Computed values

Calculations on a Ga atom (with a share of the trapped electrons; neighbours O at 1.88, 1.94 and 1.96 Å; nearest metal Ga at 2.59 Å; 1.41 Å from the defect) at an O vacancy (charge 0; the missing O was bonded to 3 Ga and 1 Zn; nearest metals Ga at 1.4 Å, Ga at 1.8 Å, Ga at 2.4 Å, Zn at 2.5 Å and Ga at 3.7 Å) in a-InGaZnO (In:Ga:Zn = 1:4:1) with r2SCAN meta-GGA (remark: such values missed their lab check; a learned potential made the glass) yield a nuclear quadrupole coupling constant C_Q of ⁷¹Ga of 23.9 MHz and an asymmetry ηQ of the quadrupole coupling tensor of 0.68.